crystal  case  theory  remark  result
amorphous HfO2 with 6.7 OH per nm²  reaction O-H* + HfCp(NMe2)3 → O-Hf(C5H5)(NMe2)2* + HNMe2 (HfCp(NMe2)3 = (cyclopentadienyl)tris(dimethylamido)hafnium), 1.19 nm² cell  HSE06-D3(BJ)//r2SCAN+rVV10  r2SCAN+rVV10 missed its lab check on barriers; a lower path may exist; includes a rearrangement of the surface; one patch of a glass that a learned potential made  reaction barrier from the adsorbed state 0.04 eV
amorphous SiO<sub>2</sub> surface bearing 4.1 OH per square nanometre  etch step (*O)3SiF + HF(g) → (*O)2SiF2 + *OH (HF breaking the Si-O back bond), starting geometry around one Si atom: Si-F bond of 1.58 Å, Si-O bonds of 1.60, 1.61 and 1.63 Å, in a cell of 1.45 nm²  ωB97M-V//r2SCAN+rVV10 with a CCSD(T) cluster correction  r2SCAN+rVV10 missed its lab check on barriers; one patch of a glass that a learned potential made; one site of one small amorphous model; the reference surface relaxed to a lower form; the surface is metastable, as it has a lower form  energy barrier from the adsorbed state 1.43 eV; apparent activation barrier relative to the separated reactants 1.00 eV; reverse barrier 2.32 eV
otherwise H-covered Si(001)-2×1 with rebonded SB steps  reaction Cl* + H* → HCl(g) (recombinative desorption) at the two atoms of the upper terrace's last dimer (Si-Cl and Si-H), 4.73 nm² cell  RPBE//r2SCAN+rVV10  r2SCAN+rVV10 missed its lab check on barriers; a bare dimer is flat rather than buckled in some state  activation energy E<sub>a</sub> 2.43 eV; reverse activation energy from the adsorbed products 0.01 eV; maximum uphill energy along the full pathway through desorption, from any state to any later one 2.50 eV
glassy Al<sub>2</sub>O<sub>3</sub>  reaction Al-O + NH3 → Al-NH2 + H-O of one molecule with one Al-O bond, one representative bond, d(Al–O) = 1.82 Å, forming ∠Al–O–Al = 118° and 132°, attacked Al bound to 5 O, leaving O to 3 Al  rev-vdW-DF2 on r2SCAN+rVV10 geometries  barely checked against measurements; a learned potential made the glass; other bonds change too; probably about 0.2 eV too low, to judge by coupled cluster on molecules; the search is unsure in glasses with a metal; includes the molecule's move from another atom, where it may react more easily; the attacked bond doesn't fully break  transition-state energy above the molecule's lowest state beside the bond 0.74 eV
W(110) with 0.9 F per nm² on its terrace  etch step *WF2 + *F → WF3(g) (the W is an adatom, and takes F from the terrace), 1.13 nm² cell  rev-vdW-DF2//r2SCAN+rVV10  not checked against measurements; a higher saddle may lie on the way  energy barrier 0.72 eV; reverse activation energy from the adsorbed products 0.67 eV
Ge(100)-(2×1):Cl with one Cl on each dimer atom  etch step (*Ge)GeCl3 → *GeCl + GeCl2(g) (GeCl2 leaving; once the site has reacted with 2 HCl), 1.28 nm² surface cell  RPBE//r2SCAN+rVV10  r2SCAN+rVV10 missed its lab check on barriers; includes the strain of a crowded layer  energy barrier 0.79 eV; reverse activation energy from the adsorbed products 1.37 eV
a-Ta<sub>2</sub>O<sub>5</sub> slab with 4.7 surface OH per nm²  reaction O-H* + HfCp2Me2 → O-Hf(C5H5)2Me* + CH4 (HfCp2Me2 = bis(cyclopentadienyl)dimethylhafnium), 1.27 nm² supercell  optB88-vdW//r2SCAN+rVV10  r2SCAN+rVV10 missed its lab check on barriers; one patch of a glass that a learned potential made; the saddle covers only part of the step; the slab has a lower form  reaction barrier from the adsorbed state 0.41 eV; ΔE<sub>TS</sub> (vs. separated reactants) -1.07 eV
bare Cu(111) surface  reaction BuCCH → C6H9* + H* (by C-H scission; BuCCH = 1-hexyne), 0.88 nm² supercell  RPBE//r2SCAN+rVV10  r2SCAN+rVV10 missed its lab check on barriers  reaction barrier from the adsorbed state 1.58 eV; ΔE<sub>TS</sub> (vs. separated reactants) 1.39 eV
Ru(0001) with 4.0 Cl per nm² on its terrace  etch step *RuCl3 + *Cl → RuCl4(g) (the Ru is an adatom, and takes Cl from the terrace), 1.01 nm² cell  RPBE//r2SCAN+rVV10  not checked against measurements; a lower path may exist; its electronic state is in doubt; the saddle may be that of another motion  energy barrier 0.13 eV; reverse activation energy from the adsorbed products 0.33 eV
bare WC(0001), ending in W  reaction SiMe3(NMe2) → C5H14NSi* + H* (by C-H scission; SiMe3(NMe2) = (dimethylamino)trimethylsilane), 0.88 nm² supercell  rev-vdW-DF2//r2SCAN+rVV10  r2SCAN+rVV10 missed its lab check on barriers; a lower, reacted state exists  reaction barrier from the adsorbed state 0.30 eV
OH-covered Cu<sub>2</sub>O(100) (5.6 bridging OH per nm²), a model for native Cu oxide  reaction O-H* + MoO2Br2 → O-MoO2Br* + HBr, 1.43 nm² supercell  HSE06-D3(BJ)//r2SCAN+rVV10  r2SCAN+rVV10 missed its lab check on barriers; an electron probably moves on adsorption; the path was followed in a higher electronic state  reaction barrier from the adsorbed state 0.76 eV
InP(100)-(2×2), ending in P dimers with one H each  etch step *In + *PH + HF(g) + NH3(g) → *In-F + *PH-H + NH3(g) (HF splitting its H-F bond over In and PH, with NH3 as the proton's relay), 1.39 nm² surface cell  ωB97M-V//r2SCAN+rVV10  not checked against measurements  energy barrier from the adsorbed state 0.96 eV; apparent activation barrier relative to the separated reactants -0.16 eV; reverse activation energy from the adsorbed products 0.71 eV